DFT results

With EAM (force field), we obtain for orthorhombic CoFe3Ni8 (#47) (remark: without LO-TO splitting) a top zone-centre optical mode of 311 cm-1.
With PBEsol, we obtain for tetragonal O6PbSrZr2 (#121) (ε_biax = +3% in the (001) plane, all other strains zero) (remark: without LO-TO splitting) a top zone-centre optical mode of 748 cm-1.
Calculations on SnSSe (P2/m) (+2% uniaxial strain along [001]) with MACE-MPA-0+D3(BJ) (machine-learned potential) (remark: without LO-TO splitting) yield a top zone-centre optical mode of 289 cm-1.
Calculations on AlScO3 (C2/m) with RPBE (remark: without LO-TO splitting) yield a top zone-centre optical mode of 748 cm-1.